Computed values

[r2SCAN meta-GGA] C3 Ga3 Hf2 Nb4 (space group C2/c): theoretical band gap with spin-orbit coupling = 0.00 eV
[HSE06 hybrid DFT] Ga2BiAs (space group I-42d): theoretical band gap with spin-orbit coupling = 0.00 eV
[r2SCAN meta-GGA] Ir5 Mo4 Zn1 (space group P4/mmm): theoretical band gap with spin-orbit coupling = 0.00 eV
[HSE06 hybrid DFT] Ge3 Sb1 Se6 (space group P2₁/m): theoretical band gap with spin-orbit coupling = 0.00 eV
[r2SCAN meta-GGA] Au4 In9 Sr11 (space group Cmmm): theoretical band gap with spin-orbit coupling = 0.00 eV
[r2SCAN meta-GGA] Ir1 Pd1 Ti1 (space group Cmcm): theoretical band gap with spin-orbit coupling = 0.00 eV
[r²SCAN+rVV10] Ba2Sb (space group Cmcm): theoretical band gap with spin-orbit coupling = 0.00 eV
[r2SCAN meta-GGA] YbOs2P2 (space group I4/mmm): theoretical band gap with spin-orbit coupling = 0.00 eV
[r2SCAN meta-GGA] Pt4 Sn3 Sr2 Zn1 (space group P4̄m2): theoretical band gap with spin-orbit coupling = 0.00 eV
[HSE06 hybrid DFT] Tl4InSbCl12 (space group P4/mmm): theoretical band gap with spin-orbit coupling = 2.33 eV
[r2SCAN meta-GGA] Au2 Ba5 (space group C2/c): theoretical band gap with spin-orbit coupling = 0.00 eV
[r²SCAN+rVV10] Y5AsTe5 (space group C2/m): theoretical band gap with spin-orbit coupling = 0.00 eV
[r2SCAN meta-GGA] Ca2Pt2Ga3Ge (space group Cm): theoretical band gap with spin-orbit coupling = 0.00 eV
[r2SCAN meta-GGA] Sc3IrGa2Al3 (space group P-62m): theoretical band gap with spin-orbit coupling = 0.00 eV
[r2SCAN meta-GGA] Pd3 Pt4 Ru1 (space group I4/mmm): theoretical band gap with spin-orbit coupling = 0.00 eV
[r2SCAN meta-GGA] Co1 Fe1 Sn1 Ti1 (space group F4̄3m): theoretical band gap with spin-orbit coupling = 0.00 eV